Simulation summary

Task: estimate the DFT (LDA) result for SrMnO3 (strontium manganite) (R-3c, #167) (ferromagnetic).
Answer: total magnetic moment per atom 0.60 μB/atom

Task: estimate the DFT-PBEsol result for Mn5Co6Ge (Immm) (+1% uniaxial strain along [001]).
Answer: total magnetic moment per atom 1.75 μB/atom

Q: What does DFT-PBEsol give for Bi2Mn3Sr2O2 (I4/mmm, #139) (↑↓↑↓ spin stacking of (100) planes)?
A: The total magnetic moment per atom is 0.00 μB/atom.

Task: estimate the PBEsol+SOC result for Pu4SeS3 (Pm-3m, #221) (under biaxial strain of +2.4% in the (001) plane).
Answer: total magnetic moment per atom 2.52 μB/atom

Task: estimate the DFT-r2SCAN result for MnScCsCl6 (P312, #149).
Answer: total magnetic moment per atom 0.56 μB/atom

Task: estimate the TPSS result for Fe4STe3 (P4mm).
Answer: total magnetic moment per atom 1.03 μB/atom

Q: What does AM05 give for Pt2Co3 (P-3m1, #164) (biaxially strained by +1.5% in the (0001) plane, cell otherwise fixed)?
A: The total magnetic moment per atom is 1.10 μB/atom.

Task: estimate the TASK result for beta-manganese dioxide (P4_2/mnm, #136) (biaxially strained by +1.5% in the (001) plane, cell otherwise fixed).
Answer: total magnetic moment per atom 0.00 μB/atom

Q: What does DFT-HSE06 give for Co3RuAg6Cu6 (Pm) (-0.5% uniaxial strain along [100])?
A: The total magnetic moment per atom is 0.50 μB/atom.

Task: estimate the DFT-r2SCAN result for Pd5FeSb (P4/mmm, #123) (uniaxially strained by -0.75% along [110]).
Answer: total magnetic moment per atom 0.00 μB/atom

Q: What does DFT-PBEsol give for BaMnSb2O8 (C2/m) (spins parallel)?
A: The total magnetic moment per atom is 0.25 μB/atom.

Q: What does TM give for Pb4Fe3Mn (R3, #146)?
A: The total magnetic moment per atom is 1.31 μB/atom.

Task: estimate the DFT-r2SCAN result for alpha-VSr2O4.
Answer: total magnetic moment per atom 0.14 μB/atom

Q: What does BEEF-vdW give for ScMnCl5 (C2/c) (spins up-down-up-down)?
A: The total magnetic moment per atom is 0.00 μB/atom.

Task: estimate the DFT-r2SCAN result for Fe2In3 (P-3m1) (+1% biaxial strain in the (0001) plane).
Answer: total magnetic moment per atom 0.99 μB/atom

Task: estimate the DFT-PBEsol result for RaMoF6 (R-3m) (+2% biaxial strain in the (11-20) plane).
Answer: total magnetic moment per atom 0.25 μB/atom